DFT results

r2SCAN on HSE06 geometries gives Cr on Ga's site in zinc-blende GaAs (F-43m) (charge -1, spin 2, about Cs symmetry, nucleus: As with 3 Ga at 2.41 to 2.44 Å and 1 Cr at 2.48 Å, 2.48 Å from the atom with the most spin) a ⁷⁵As NQCC of -72.6 MHz and an atomic spin population (Voronoi partitioning) of -0.067 electrons.
PBEsol on HSE06 geometries gives a nearest-neighbor As_N–Li_Ga pair in hexagonal gallium nitride (charge -1, spin 1/2, about C3v symmetry, nucleus: As with 3 Ga at 2.30 Å and 1 Li at 2.39 Å, part of the defect and with the most spin) a ⁷⁵As NQCC of 148 MHz and an atomic spin population (Voronoi partitioning) of 0.385 electrons.